Sc2Mg2PdPt2Zn (P-4m2); r²SCAN; shear modulus 39.8 GPa; Young's modulus 107 GPa; Poisson ratio 0.35; density 8.64 g/cm³; hydrostatic bulk modulus 115 GPa; universal anisotropy index 1.6